Calculated properties

| crystal | functional | total magnetic moment per atom [μB per atom] |
|---|---|---|
| CsCl-type MnRh | vdW-DF-cx+SOC | 2.04 |